Ba2Cd2As2O (space group I4/mmm) / MACE-MPA-0 (machine-learned potential) / volume: 26.3 Å3/atom
Cu3MoNi3Ru (space group No. 38) / DFT (PBEsol) / DOS within ~0.4 eV of E_F: 1.062 states/eV per atom / spin polarization around the Fermi energy: -7.38 % / maximum site-projected spin moment: 0.621 μ_B / configurational energy (Pmm2 ordering taken as zero): -21.76 meV per atom
Rb4IrO4 (space group C2/m) / mBEEF / maximum site-projected spin moment: 1.621 μ_B
AgSSeY (space group No. 4), at 2 GPa / LAK / calculated lowest direct bandgap: 1.617 eV